Q: What does PBEsol give for the (101) surface of HfZnAl (Imma)?
A: The surface formation energy is 1.9 J/m^2.

Task: estimate the r2SCAN result for the (1 0 2) surface of Ca5Zn3 (I4/mcm).
Answer: surface formation energy 0.6 J/m^2

Q: What does r2SCAN give for Al4Fe3Mn2 (I4/mmm)?
A: The magnetic moment is 0.0 Bohr magnetons per atom.

Q: What does r2SCAN give for Cu5Pd4Si (P-1)?
A: The mass density is 9.92 g/cc, the decomposition energy (negative if stable) is 31 meV/atom, the cohesive energy is 4.30 eV atom⁻¹ and the total density of states (TDOS) at EF is 0.28 per eV per atom.

Q: What does r2SCAN+U give for BaO9V4 (P2/c)?
A: The mass density is 4.79 g/cc and the decomposition energy (negative if stable) is 7 meV/atom.

Q: What does r2SCAN+rVV10 give for BaNb2O7Rb2 (I4/mmm)?
A: The cell volume per atom is 15 Å³ per atom.

Task: estimate the r2SCAN result for the (0 1 3) surface of B2NiSc (Pnma) (no spin).
Answer: surface formation energy 2.3 J/m^2

Task: estimate the a calculation of effective masses (r2SCAN on HSE06's structure, without spin-orbit coupling) result for GeMg2N4Sn (Pc).
Answer: m*_DOS,e 0.23 m₀, valence-band DOS effective mass 1.65 m₀, average effective mass of holes 1.12 m₀, minimum energy separation to the next conduction band for states near the CBM 2.30 eV, electron effective mass in the lightest direction 0.23 m₀ and electron effective mass in the heaviest direction 0.25 m₀

Q: What does the study of a defect in HSE06 (in r2SCAN's lattice) give for Fe on Mg's site in MgTa2O6 (P42/mnm)?
A: The EC − ED (HSE06) is 2.05 eV, the acceptor transition level of the defect above the valence band maximum (HSE06) is 4.39 eV and the HSE06 trap depth of the deepest defect level, relative to the nearest band edge is 2.05 eV.

Q: What does PBEsol give for NbTaW (Fmm2)?
A: The incompressibility is 230 GPa.

Task: estimate the GW (G₀W₀@r2SCAN) result for Mg2N2Sr (P-3m1) (start: r²SCAN).
Answer: calculated energy gap 3.4 eV

Task: estimate the r2SCAN result for the (001) surface of α-MoSi2 (I4/mmm) (slab: large).
Answer: r2SCAN-calculated nitrogen adsorption energy ΔE_N -0.78 eV, r2SCAN-calculated oxygen adsorption energy ΔE_O -0.31 eV and r2SCAN adsorption energy of N relative to that of O -0.463 eV